1. Pca2_1 ZrO₂ (111) slab in vacuum (5 cation layers), polar axis c, with 2 × (O replaced by NH) on each face per 46 Å² cell: LDA on r²SCAN+rVV10 geometries (remark: not checked against measurements; sensitive to the arrangement of H) vacuum level at the polarization's positive face minus that at its negative face -1.33 eV
2. Pca2_1 HfO₂ (011) slab in vacuum (8 cation layers), polar axis c, with 3 NH3 taken up on each face per 37 Å² cell: LDA on r²SCAN+rVV10 geometries (remark: not checked against measurements; some molecules are loosely bound and turn easily; sensitive to the arrangement of H) vacuum level at the polarization's positive face minus that at its negative face -0.99 eV
3. a free-standing (001) film of 8 cation layers cut from polar orthorhombic (Pca21) Hf0.5Zr0.5O2, polar axis c, Hf and Zr in alternate planes, with 2 H2O taken up on each face and 1 × (H⁺ taken off on the positive face and H⁺ added on the negative face) per 26 Å² cell: LDA on r²SCAN+rVV10 geometries (remark: not checked against measurements; sensitive to the arrangement of H) vacuum level at the polarization's positive face minus that at its negative face 0.61 eV